Relaxed structures from a DFT study of an ordered monolayer of the alkyne C6H10 (R-C≡CH → RCC* + ½ H2, R = butyl) on bare Ta(110)

They can include metastable forms, forms that only their symmetry keeps from distorting, and reference structures, such as a clean host or a free molecule. Many lattices were held, and may come from another functional. Learned potentials proposed many of the starting structures, and made any amorphous part.

A slab (12 C, 18 H and 20 Ta atoms), relaxed in rev-vdW-DF2 with the first 10 atoms held:
50
Lattice="6.6556 5.3786 0 -3.8032 2.6893 0 0 0 36" pbc="T T F"
Ta -1.902 1.345 1
Ta 0.951 1.345 1
Ta 0 4.034 1
Ta 2.852 4.034 1
Ta 1.902 6.723 1
Ta 0 0 3.329
Ta -0.951 2.689 3.329
Ta 1.902 2.689 3.329
Ta 0.951 5.379 3.329
Ta 3.803 5.379 3.329
Ta 0.94 1.346 5.64
Ta -0.009 4.038 5.606
Ta 2.854 4.036 5.605
Ta 1.905 6.727 5.641
Ta -1.906 1.347 5.664
Ta 1.907 2.735 7.927
Ta 0.92 5.352 7.931
Ta -0.989 2.753 8.065
Ta 3.812 5.333 8.065
Ta 6.642 5.386 8.116
C 0.377 1.865 9.255
C 2.45 6.22 9.266
C -2.279 3.813 9.569
C 5.104 4.269 9.575
C -1.777 3.776 11.021
H 3.473 4.427 10.981
C 4.571 4.366 11.015
H -0.789 3.294 11.069
H 2.163 2.14 11.343
H 0.933 4.931 11.403
H 4.915 5.319 11.46
H 3.735 7.43 11.619
C 1.179 5.885 11.912
H 0.093 0.909 11.976
C -2.733 3.079 11.986
H 2.274 5.883 12.049
H 3.191 3.208 13.109
C 0.48 5.936 13.269
H -1.193 2.536 13.398
C -2.18 3.036 13.411
H 0.756 3.824 13.732
H 4.484 4.223 13.748
H -1.993 4.068 13.759
H 3.392 6.653 14.097
C 0.904 4.808 14.208
C -3.1 2.322 14.398
H 6.372 5.501 14.448
H 1.969 4.89 14.475
H 0.322 4.817 15.143
H -2.677 2.317 15.415

A slab (12 C, 18 H and 20 Ta atoms), relaxed in rev-vdW-DF2 with the first 10 atoms held:
50
Lattice="6.6556 5.3786 0 -3.8032 2.6893 0 0 0 36" pbc="T T F"
Ta -1.902 1.345 1
Ta 0.951 1.345 1
Ta 0 4.034 1
Ta 2.852 4.034 1
Ta 1.902 6.723 1
Ta 0 0 3.329
Ta -0.951 2.689 3.329
Ta 1.902 2.689 3.329
Ta 0.951 5.379 3.329
Ta 3.803 5.379 3.329
Ta 0.945 1.347 5.636
Ta 2.858 4.032 5.635
Ta 1.907 6.722 5.609
Ta 4.749 6.723 5.609
Ta 0 4.034 5.656
Ta 3.825 5.404 7.95
Ta 2.831 8.041 7.949
Ta -1.013 2.685 8.055
Ta 1.899 2.69 8.077
Ta 1.012 5.384 8.057
C 0.285 1.719 9.264
C 3.513 3.659 9.264
C -2.413 3.606 9.569
C 2.412 4.466 9.569
C -2.025 3.261 11.016
C 2.034 4.814 11.019
H -1.931 2.164 11.104
H 1.905 5.908 11.095
H -1.011 3.657 11.208
H 1.037 4.386 11.233
H -0.194 0.697 11.923
H 4.031 4.745 11.866
H 0.749 2.191 12.03
C 0.828 1.09 12.097
H 3.117 3.241 12.051
C 3.023 4.342 12.086
C -2.489 3.369 13.488
C 2.577 4.789 13.479
H 2.561 5.895 13.511
H -2.488 2.265 13.554
H -1.432 3.677 13.605
H 1.53 4.47 13.643
H -0.579 0.991 14.531
H 4.509 4.538 14.466
C 0.485 1.264 14.63
H 0.544 2.365 14.639
C 3.454 4.253 14.609
H 3.412 3.152 14.652
H 0.838 0.9 15.608
H 3.129 4.639 15.588

A slab (12 C, 18 H and 20 Ta atoms), relaxed in rev-vdW-DF2 with the first 10 atoms held:
50
Lattice="6.6556 5.3786 0 -3.8032 2.6893 0 0 0 36" pbc="T T F"
Ta -1.902 1.345 1
Ta 0.951 1.345 1
Ta 0 4.034 1
Ta 2.852 4.034 1
Ta 1.902 6.723 1
Ta 0 0 3.329
Ta -0.951 2.689 3.329
Ta 1.902 2.689 3.329
Ta 0.951 5.379 3.329
Ta 3.803 5.379 3.329
Ta 0.964 1.364 5.619
Ta 0.022 4.053 5.639
Ta 4.732 6.712 5.593
Ta 2.845 4.02 5.678
Ta 1.885 6.715 5.657
Ta -0.956 2.7 7.832
Ta 6.513 5.45 7.87
Ta 0.95 5.342 8.122
Ta 3.763 5.48 8.131
Ta 1.866 2.55 8.166
C -2.429 1.854 9.199
C 3.432 3.626 9.294
C -2.429 3.244 9.485
C 2.318 4.416 9.631
H 0.792 2.235 10.741
C 1.036 1.158 10.845
C 2.059 4.819 11.093
H 1.553 5.795 11.093
H 0.098 0.683 11.202
H 4.103 5.453 11.419
H 1.344 4.107 11.547
H -0.771 4.231 11.55
C -1.668 3.685 11.898
H -1.385 2.619 11.972
C 3.311 4.908 11.971
H 3.705 3.895 12.173
H 1.318 2.558 13.147
H 2.642 6.645 13.051
C 1.698 1.527 13.265
C 3.023 5.633 13.286
H 0.844 0.926 13.63
H 5.071 6.258 13.681
H 2.204 5.117 13.823
H -0.131 4.814 13.971
C 4.243 5.744 14.198
C -0.989 4.208 14.309
H -0.623 3.186 14.497
H 4.607 4.749 14.502
H 4.016 6.313 15.113
H -1.334 4.623 15.269

A slab (6 C, 9 H and 12 Ta atoms), relaxed in rev-vdW-DF2 with the first 6 atoms held:
27
Lattice="4.754 2.6893 0 -3.8032 2.6893 0 0 0 36" pbc="T T F"
Ta -1.902 1.345 1
Ta 0.951 1.345 1
Ta 0 4.034 1
Ta 0 0 3.329
Ta -0.951 2.689 3.329
Ta 1.902 2.689 3.329
Ta -1.897 1.345 5.638
Ta 0.001 4.029 5.64
Ta 0.957 1.339 5.66
Ta -0.877 2.635 8.046
Ta 1.963 2.696 7.967
Ta 0.965 5.321 7.978
C 1.585 0.902 9.206
C 0.476 1.682 9.534
C 0.172 1.987 11.011
H 1.398 3.764 11.032
H -0.799 2.498 11.105
H 0.085 1.024 11.554
H 2.241 2.309 11.579
C 1.273 2.845 11.643
H -2.505 2.323 13.106
C 0.984 3.233 13.093
H 0.02 3.775 13.139
H 0.847 2.318 13.7
H 3.053 3.551 13.715
C 2.094 4.094 13.698
H 1.859 4.396 14.731

A slab (6 C, 9 H and 12 Ta atoms), relaxed in rev-vdW-DF2 with the first 6 atoms held:
27
Lattice="4.754 2.6893 0 -3.8032 2.6893 0 0 0 36" pbc="T T F"
Ta -1.902 1.345 1
Ta 0.951 1.345 1
Ta 0 4.034 1
Ta 0 0 3.329
Ta -0.951 2.689 3.329
Ta 1.902 2.689 3.329
Ta 0.952 1.337 5.641
Ta 0.005 4.033 5.638
Ta 2.86 4.026 5.662
Ta 1.919 2.626 7.976
Ta -0.892 2.69 7.971
Ta 1.021 5.32 8.047
C -1.266 0.899 9.212
C 2.369 4.357 9.535
H 0.911 1.326 11.042
C 1.976 4.547 11.013
H 0.886 4.413 11.117
H -1.302 3.377 11.505
C -2.393 3.211 11.616
H 2.461 3.741 11.595
C 1.008 0.61 13.091
H -0.065 0.349 13.18
H 0.667 2.762 13.171
H 2.31 2.273 13.649
C 1.245 1.989 13.704
H -2.247 2.531 13.668
H 0.947 2.016 14.764

A slab (6 C, 9 H and 12 Ta atoms), relaxed in rev-vdW-DF2 with the first 6 atoms held:
27
Lattice="4.754 2.6893 0 -3.8032 2.6893 0 0 0 36" pbc="T T F"
Ta -1.902 1.345 1
Ta 0.951 1.345 1
Ta 0 4.034 1
Ta 0 0 3.329
Ta -0.951 2.689 3.329
Ta 1.902 2.689 3.329
Ta -1.904 1.352 5.637
Ta -0.007 4.034 5.639
Ta 0.95 1.343 5.663
Ta -0.911 2.657 8.042
Ta 1.934 2.712 7.971
Ta 0.937 5.343 7.983
C 1.56 0.922 9.223
C 0.451 1.702 9.538
C 0.062 2.068 10.986
H -1.007 1.845 11.127
H 0.154 3.162 11.083
H 1.713 4.7 11.461
H 1.952 1.474 11.881
C 0.87 1.39 12.095
C -3.308 2.62 12.346
H 4.149 2.545 12.448
H 0.694 1.956 13.03
H -1.542 2.164 13.546
C -2.638 2.064 13.603
H 1.885 3.688 13.759
H -2.972 2.616 14.497

A slab (12 C, 18 H and 28 Ta atoms), relaxed in rev-vdW-DF2 with the first 14 atoms held:
58
Lattice="-9.5081 2.6893 0 -0.9508 -5.3786 0 0 0 36" pbc="T T F"
Ta -2.852 -4.034 1
Ta -9.508 -1.345 1
Ta -6.656 -1.345 1
Ta -3.803 -1.345 1
Ta -0.951 -1.345 1
Ta -7.606 1.345 1
Ta -4.754 1.345 1
Ta -7.606 -2.689 3.329
Ta -4.754 -2.689 3.329
Ta -1.902 -2.689 3.329
Ta -8.557 0 3.329
Ta -5.705 0 3.329
Ta -2.852 0 3.329
Ta 0 0 3.329
Ta -2.854 -4.043 5.644
Ta -0.961 -1.357 5.647
Ta -9.508 -1.344 5.622
Ta -6.652 -1.344 5.63
Ta -3.809 -1.349 5.648
Ta -5.699 -4.029 5.659
Ta -7.605 1.348 5.662
Ta -10.445 -2.687 7.93
Ta -8.616 -0.002 7.935
Ta -4.75 -2.659 8.001
Ta -1.914 -2.735 7.982
Ta -7.617 -2.632 7.972
Ta -5.765 -0.004 7.963
Ta -2.895 0.008 8.076
C -6.343 -3.593 9.227
C -1.522 -0.94 9.235
C -0.402 -1.737 9.454
C -4.3 0.969 9.535
H -8.367 -0.009 10.648
C -9.272 0.627 10.799
H -9.214 -2.851 10.875
H -3.45 -0.432 10.942
C -3.981 0.529 10.978
H -3.249 -3.502 11.212
H -9.973 0.01 11.396
H -5.238 -2.027 11.5
H -4.947 0.342 11.486
C -8.874 1.897 11.554
C -4.114 -3.856 11.81
H -0.28 -0.207 11.776
C -4.913 -2.667 12.341
H -7.176 1.057 12.588
H -3.689 -4.407 12.671
H -5.84 -3.042 12.812
C -8.088 1.634 12.836
H -8.037 -1.809 12.895
H -3.161 -1.507 12.941
C -4.119 -1.853 13.364
C -8.655 -2.447 13.548
H -8.683 0.994 13.514
H -4.676 -0.966 13.706
H -9.553 -1.869 13.823
H -3.885 -2.466 14.25
H -8.084 -2.638 14.47

A slab (12 C, 18 H and 28 Ta atoms), relaxed in rev-vdW-DF2 with the first 14 atoms held:
58
Lattice="8.5572 8.0679 0 -3.8032 2.6893 0 0 0 36" pbc="T T F"
Ta -1.902 1.345 1
Ta 0.951 1.345 1
Ta 0 4.034 1
Ta 2.852 4.034 1
Ta 1.902 6.723 1
Ta 4.754 6.723 1
Ta 3.803 9.412 1
Ta 0 0 3.329
Ta -0.951 2.689 3.329
Ta 1.902 2.689 3.329
Ta 0.951 5.379 3.329
Ta 3.803 5.379 3.329
Ta 2.852 8.068 3.329
Ta 5.705 8.068 3.329
Ta 0.955 1.35 5.644
Ta -0.006 4.025 5.645
Ta 1.903 6.725 5.638
Ta 4.756 6.724 5.601
Ta 3.804 9.411 5.638
Ta -1.9 1.35 5.664
Ta 2.852 4.029 5.661
Ta 2.857 8.069 7.849
Ta 3.85 5.43 7.949
Ta -0.938 2.718 8.007
Ta 1.887 2.662 7.992
Ta 5.669 8.014 7.96
Ta -0.031 0.031 8.054
Ta 0.981 5.348 8.052
C 3.463 3.646 9.209
C 6.034 9.797 9.222
C 2.366 4.445 9.539
C 7.139 9.012 9.548
H 2.997 6.791 10.8
H -1.113 3.441 10.973
C 2.128 4.825 11.013
C 7.454 8.638 11.01
H -0.028 0.363 11.1
H 1.094 5.175 11.155
H 6.936 7.681 11.215
H 4.146 5.556 11.332
C 3.105 5.912 11.471
H 2.264 3.921 11.637
H 0.29 2.762 11.801
C -0.794 2.945 11.914
H 5.952 9.821 12.04
C -1.511 1.605 12.06
H 3.809 8.33 12.664
C 2.902 6.362 12.917
H -0.54 4.854 12.958
H 1.868 6.737 13.04
H -1.278 1.179 13.056
C -1.043 3.883 13.094
H -2.121 4.079 13.226
H 4.938 7.08 13.234
C 3.901 7.447 13.321
H 2.997 5.491 13.593
H -0.669 3.442 14.034
H 3.747 7.781 14.359

A slab (12 C, 18 H and 28 Ta atoms), relaxed in rev-vdW-DF2 with the first 14 atoms held:
58
Lattice="0 8.0679 0 -6.6556 2.6893 0 0 0 36" pbc="T T F"
Ta -1.902 1.345 1
Ta -5.705 4.034 1
Ta -2.852 4.034 1
Ta 0 4.034 1
Ta -3.803 6.723 1
Ta -0.951 6.723 1
Ta -4.754 9.412 1
Ta 0 0 3.329
Ta -3.803 2.689 3.329
Ta -0.951 2.689 3.329
Ta -4.754 5.379 3.329
Ta -1.902 5.379 3.329
Ta -5.705 8.068 3.329
Ta -2.852 8.068 3.329
Ta -1.908 1.345 5.625
Ta -6.65 6.73 5.632
Ta -3.809 6.717 5.637
Ta -4.755 9.418 5.639
Ta -5.695 4.033 5.668
Ta -2.862 4.039 5.665
Ta -0.953 6.726 5.65
Ta -2.872 8.066 7.941
Ta -3.829 2.687 8.005
Ta -0.945 2.694 8.012
Ta -4.739 5.404 8.014
Ta -1.913 5.399 8.024
Ta -5.7 8.082 7.962
Ta -6.652 10.742 8.012
C -1.339 0.882 9.275
C -0.587 4.5 9.305
C -2.461 1.709 9.419
C -6.104 6.383 9.452
H -4.105 2.904 10.201
H -4.42 5.302 10.31
C -3.201 2.315 10.588
C -5.332 5.89 10.659
H -4.187 8.534 11.048
H -2.575 3.09 11.069
H -6.463 4.114 11.14
H -4.88 6.754 11.175
C -3.726 9.369 11.607
C -6.095 5.018 11.657
H -1.795 8.454 11.894
H -0.335 2.886 11.99
H -4.531 9.824 12.213
H -4.292 4.18 12.511
C -2.606 8.87 12.517
C -5.239 4.631 12.866
H -2.178 1.673 13.046
H -3.373 6.901 13.026
H -6.272 2.755 13.305
H -4.95 5.542 13.418
C -3.06 7.826 13.532
C -5.938 3.668 13.825
H -3.913 8.189 14.131
H -2.248 7.563 14.227
H -0.172 1.443 14.278
H -5.267 3.364 14.644
